Computed values

La<sub>2</sub>PtSi<sub>3</sub> [P6/mmm] | r²SCAN | resistivity times mean free path along worst axis: 23.8 ×10⁻¹⁶ Ω m²
Cs<sub>2</sub>LiGaBi<sub>2</sub> [Ibam] | HSE | theoretical least direct gap: 0.88 eV | theoretical band gap with spin-orbit coupling: 0.17 eV | theoretical least direct gap with spin-orbit coupling: 0.27 eV
ZrTaTe<sub>4</sub> [P-3m1] | r²SCAN+rVV10 | resistivity times mean free path along worst axis: 183 ×10⁻¹⁶ Ω m²
Ti<sub>2</sub>RuZn [P4/mmm] | r²SCAN | shear modulus: 85.6 GPa | Young's modulus: 220 GPa | Poisson ratio: 0.28 | density: 7.34 g/cm³ | hydrostatic bulk modulus: 166 GPa | universal anisotropy index: 0.31
Sr4Mg3Ga2 [C2/m] | r²SCAN | mean Bader basin volume (Sr): 26.9 Å³ | mean Bader basin volume (Mg): 29.1 Å³ | mean Bader basin volume (Ga): 50.2 Å³
Y<sub>3</sub>MgRh<sub>4</sub> [R-3m] | r²SCAN | interband ε2 (0.5 eV): 61 | interband ε2 (0.75 eV): 42 | interband ε2 (1 eV): 41 | interband ε2 (1.25 eV): 26 | interband ε2 (1.5 eV): 16 | interband ε2 (2 eV): 11
AgAu2Zn3 [Cmmm] | r²SCAN (remark: metallic, and in good metals electrons carry most of the heat) | bulk over shear modulus: 5.30 | longitudinal sound speed: 3.52 km/s | transverse sound speed: 1.37 km/s | mean sound speed: 1.55 km/s | Debye temperature: 185 K | minimum lattice thermal conductivity: 0.56 W/(m K)
TaNbMo6 [Amm2] | r²SCAN | mean Bader basin volume (Ta): 15.4 Å³ | mean Bader basin volume (Nb): 14.5 Å³ | mean Bader basin volume (Mo): 16.5 Å³